Computed values

| Compound | Space group | System | Method | Remark | Result | measured |
|---|---|---|---|---|---|---|
| Ir2TiAl | I4/mmm | - | OFR2 | - | cell volume per atom 14.1 A^3/atom | - |
| CoAl2O4 | Pnma | neutral O vacancy | r2SCAN+U+rVV10 | - | vacancy-induced Δμ_tot 0.00 μB | - |
| Re5RuN2 | Pmm2 | - | DFT (r2SCAN) | - | magnetization M 0.00 Bohr magnetons per atom | - |
| AgSCN (silver thiocyanate) | C2/c | - | DFT (r2SCAN) | - | formation enthalpy 0.21 eV per atom | formation enthalpy = 21 kcal/mol |
| Sc2Ga4O9 | C2/m | - | HSE06 with spin-orbit coupling where it matters, at 300 K | - | conduction-band DOS effective mass from HSE06 0.50 m₀ | - |
| ZnGa11N12 | P31m | (11-20) surface plane, slab: large | RPBE | - | H adsorption energy (RPBE) -2.58 eV; Cl adsorption energy (RPBE) -0.66 eV; ΔE_H* − ΔE_Cl* (RPBE) -1.92 eV | - |
| NiAl3Si2O10 | P-1 | (100) surface plane | DFT (r2SCAN) | - | H adsorption energy at an anion site -1.76 eV | - |
| HfSn4O6 | P-421c | - | DFT (r2SCAN) | - | formation enthalpy -1.96 eV per atom | - |
| Li3Ag15IBr17 | P31m | - | DD-RSH-CAM with spin-orbit coupling | - | calculated DD-RSH-CAM E_g(min. direct) − E_g(fundamental) 0.00 eV | - |
| Ba2HoInTe5 | Cmc21 | - | r2SCAN+rVV10 | - | cell volume per atom 36.2 A^3/atom | - |
| HfZr3O8 | P-1 | (-112) surface plane | DFT (r2SCAN) | - | surface energy 1.38 J/m2 | - |
| GeSe | Pnma | - | r2SCAN+rVV10 | - | cell volume per atom 23.8 A^3/atom | - |
| HfTi2SbN2 | P63/mmc | - | DFT (r2SCAN) | - | cell volume per atom 13.5 A^3/atom | - |
| LiAlCr2V2O8 | C2221 | - | r2SCAN+U | - | maximum local magnetic moment 2.36 μB; saturation magnetization 0.17 T; min(E_non-FM) − E_FM -59 meV per magnetic atom | - |
| Bi4FeAl3O12 | R3c | - | r2SCAN+U | the magnetic order is undecided | maximum local magnetic moment 3.96 μB; saturation magnetization 0.25 T; min(E_non-FM) − E_FM 0.0 meV per magnetic atom | - |
| SnSi2O6 | C2 | - | hybrid DFT (HSE06) | - | calculated energy band gap 5.31 eV | - |
| MgCN2 (magnesium cyanamide) | I-42d | (100) surface plane | r2SCAN+rVV10 | may be polar | surface energy 3.49 J/m2 | - |
| ZnSi3C2N2 | P-4m2 | - | DFT (r2SCAN) | - | cell volume per atom 10.3 A^3/atom | - |
| La3InO6 | Cmc21 | - | r2SCAN+rVV10 | - | energy separation to the next conduction band at the CBM 1.35 eV; minimum VB1–VB2 splitting over states near the VBM 0.00 eV; effective hole mass m_h* along the direction of smallest mass 2.16 m₀; effective hole mass m_h* along the direction of largest mass 16.06 m₀; magnitude of the exchange splitting of the valence band edge 0.00 eV; splitting between the top two valence bands at the VBM 0.11 eV | - |
| Hf2CoPt5 | Amm2 | - | DFT (r2SCAN) | - | density 18.42 g/cm^3; decomposition energy (negative if stable) 31 meV per atom; cohesive energy per atom 6.73 eV per atom; electronic density of states at the Fermi level N(E_F) 0.34 per eV per atom | - |
| NbNi6Ga | Pm-3m | - | DFT (r2SCAN) | - | magnetization M 0.00 Bohr magnetons per atom | - |
| Mg3ZnO4 | I4/mmm | - | HSE06 with spin-orbit coupling where it matters, at 300 K | - | conduction-band DOS effective mass from HSE06 0.33 m₀ | - |
| CsZr14Ga4Sn2Si8 | Immm | - | DFT (r2SCAN) | - | density 6.10 g/cm^3; cohesive energy per atom 5.49 eV per atom; electronic density of states at the Fermi level N(E_F) 0.496 per eV per atom | - |
| YO (yttrium monoxide) | P-3m1 | - | DFT (r2SCAN) | - | formation enthalpy -3.15 eV per atom | - |
| Sc2HfC2 | P-3m1 | - | DFT (r2SCAN) | the magnetic order is undecided | magnetization M 0.07 Bohr magnetons per atom | - |
| Pd7Al13 | Pm | - | DFT (r2SCAN) | - | cell volume per atom 16.1 A^3/atom | - |
| Ba3Ta2O8 | R-3m | (10-11) surface plane | G₀W₀@r2SCAN, with the vacuum from r2SCAN | about 1.9 eV more on a face of like energy | IP (G0W0, most stable surface) 6.34 eV; electron affinity χ of the lowest-energy surface from G_0W_0 -0.40 eV | - |
| CuBeGePN4 | I-4 | - | DD-RSH-CAM with spin-orbit coupling | - | calculated DD-RSH-CAM E_g(min. direct) − E_g(fundamental) 0.87 eV | - |
| SrCaHf2O6 | Pmn21 | - | evGW0 from r2SCAN | - | evGW0 direct band gap 7.10 eV | - |
| NaBa2BiSe | P63/mmc | - | DD-r2SCANH with spin-orbit coupling | - | DD-r2SCANH minimum direct gap minus fundamental gap 0.56 eV | - |
| Sc4RhSn4 | C2/m | - | DFT (r2SCAN) | - | cell volume per atom 22.4 A^3/atom | - |
| NaLi2Sc4W5Co2 | P4/mmm | - | DFT (r2SCAN) | - | formation enthalpy -0.01 eV per atom | - |